{"compound": "Pd2Fe2Cr", "space_group": "I4/mmm", "system": "P = 3 GPa", "method": "DFT (PBEsol)", "remark": "doubtful", "magnetic moment per atom [μB per atom]": 0.7}
{"compound": "MoNb7", "space_group": "P4/mmm", "method": "DFT (PBEsol)", "average volume per atom [Å³ per atom]": 17}
{"compound": "ordered Mg0.25Cd0.75S", "space_group": "R3m", "system": "(10-10) plane strained biaxially by -4.5%", "method": "DFT (PBEsol)", "remark": "without LO-TO splitting", "highest Γ-point phonon frequency [cm-1]": 377}
{"compound": "Al4Ti2Zr", "space_group": "I4/mmm", "method": "PET-OMAD-S (machine-learned potential)", "compression modulus [GPa]": 101}
{"compound": "CuPdLa2Ge2", "space_group": "P-6m2", "system": "P = 1.5 GPa", "method": "MACE-MPA-0 (machine-learned potential)", "lowest ω_opt(Γ) (< 0 if imaginary) [cm-1]": 36.68}
{"compound": "BaNi3Li2", "space_group": "P6/mmm", "system": "on the lattice of BaNi3Zn2", "method": "r2SCAN meta-GGA", "magnetic moment per atom [μB per atom]": 0.0}
{"compound": "Te2As2Se", "space_group": "R-3m", "method": "rev-vdW-DF2", "lowest ω_opt(Γ) (< 0 if imaginary) [cm-1]": 52.94}
{"compound": "MgGa2", "space_group": "P6/mmm", "method": "PET-OMat-S (machine-learned potential)", "elastic stiffness coefficient c44 [GPa]": 11.22, "Poisson's ratio (Hill)": 0.445, "longitudinal wave speed c_L in a polycrystal [km s⁻¹]": 3.370, "S-wave velocity of the polycrystalline material [km s⁻¹]": 1.058, "θ_D from elastic constants [K]": 134.4}
{"compound": "Ta2BaS6", "space_group": "P-31m", "method": "DFT (PBEsol)", "elastic stiffness coefficient c33 [GPa]": 32.58, "elastic stiffness coefficient c44 [GPa]": 10.14, "Poisson's ratio (Hill)": 0.391, "longitudinal wave speed c_L in a polycrystal [km s⁻¹]": 3.170, "S-wave velocity of the polycrystalline material [km s⁻¹]": 1.341, "θ_D from elastic constants [K]": 153.8}
{"compound": "Ga2InSc2N5", "space_group": "C2/m", "method": "r2SCAN meta-GGA", "calculated VBM–CBM gap [eV]": 2.4}
{"compound": "Cd3BeS2Te2", "space_group": "R3m", "method": "r2SCAN meta-GGA", "lattice parameter along the a axis [Å]": 4.229, "cell parameter along the c axis [Å]": 41.78, "calculated density [g/cm³]": 5.124, "mean nearest-neighbor separation [Å]": 2.455}
{"compound": "InYGe2O7", "space_group": "C2", "system": "(001) plane strained biaxially by +1%", "method": "r2SCAN meta-GGA", "average volume per atom [Å³ per atom]": 14}
{"compound": "RuWN", "space_group": "C2/m", "method": "DFT (PBEsol)", "calculated VBM–CBM gap [eV]": 0.0}
{"compound": "lanthanum yttrium oxide", "space_group": "P21/m", "method": "PET-MAD-S 1.6 (machine-learned potential)", "average volume per atom [Å³ per atom]": 19}
{"compound": "Cu2MgGeTe4", "space_group": "I-42m", "system": "P = 6 GPa", "method": "HISS", "calculated smallest direct gap [eV]": 1.622}
{"compound": "CdPbSSe", "space_group": "P3m1", "system": "with the lattice vectors of PbHgSSe", "method": "r2SCAN meta-GGA", "calculated smallest direct gap [eV]": 1.791}